Computed values

[DD-PBE0 on HSE06 geometries] 2H-AlN, (Be_Al–C_N) defect complex, charge -1, spin 1/2, about C3v symmetry, nucleus: Al with 4 N at 1.89 to 1.93 Å, 2.94 Å from the atom with the most spin (remark: the isotropic part lacks core polarization): isotropic hyperfine parameter a for ²⁷Al = -1.31 MHz, ²⁷Al anisotropic hyperfine constant b (A∥ = a + 2b) = 0.46 MHz